Simulation summary

Crystal  Symmetry  Case  Method  Remark  Result
Ti$_4$Al$_2$CN  P$\bar{6}$m2, No. 187  SL with (m, n) = (2, 2)  DFT (LDA)  -  cell volume per atom 12.9 Å^3/atom
In2AlGaP2As2  P1  2 + 2 superlattice  DFT-PBE  -  mass density 4.466 g cm⁻³; nearest-neighbor distance averaged over all atoms 2.467 angstrom; a 7.157 angstrom; lattice parameter b 7.168 angstrom; cell length c 8.268 angstrom; mean bond length at the Ga site for 4-fold coordination 2.487 angstrom
ordered AlTe$_{0.5}$Se$_{0.5}$  -  isolated sheet, parallel bilayer, Se-on-Al stacking  HSE06@PBE  doubtful  EA 3.50 eV
platinum disulphide  -  isolated sheet  DFT-PBE  -  EA 4.54 eV